Computed values

## CsRbIrCl₄Br₂ (I-4m2, tetragonal)
AM05 results
remark: doubtful: the average over energy may be far from the value at the Fermi level itself, and can even change the other way
DOS near E_F (about ±0.2 eV): 0.834 states/eV per atom

## RuAl₃ (P6₃/mmc, hexagonal), +2% biaxial strain in the (11-20) plane
DFT-LDA results
remark: doubtful: the average over energy may be far from the value at the Fermi level itself, and can even change the other way
DOS near E_F (about ±0.2 eV): 0.257 states/eV per atom